{"formula": "the gas-phase abstraction Cu(Me-amd) + Cl → Cu(CH3NC(CH2)NCH3) + HCl", "case": "Me-amd: N,N'-dimethylacetamidinate", "xc": "transition-state theory with Eckart tunneling on PW6B95-D3(BJ)//ωB97X-D3(BJ)", "remark": "not checked against measurements; the pair may be trapped as a complex", "log10 of the rate constant in cm³ molecule⁻¹ s⁻¹ (100 °C, high-pressure limit)": -9.4, "log10 of the rate constant in cm³ molecule⁻¹ s⁻¹ (200 °C, high-pressure limit)": -9.5, "log10 of the rate constant in cm³ molecule⁻¹ s⁻¹ (300 °C, high-pressure limit)": -9.6, "log10 of the rate constant in cm³ molecule⁻¹ s⁻¹ (400 °C, high-pressure limit)": -9.8}